tetragonal CHf2N (P4/mmm, tetragonal) | WC (remark: doubtful: it includes the strain energy of another functional's geometry) | energy of mixing ΔE_mix (reference states: HfN and HfC, both in space group Fm-3m) -63.17 meV/atom
cubic C3Hf4N (Pm-3m, cubic) | DFT (r2SCAN) (remark: doubtful: it includes the strain energy of another functional's geometry) | energy of mixing ΔE_mix (reference states: HfN and HfC, both in space group Fm-3m) -66.29 meV/atom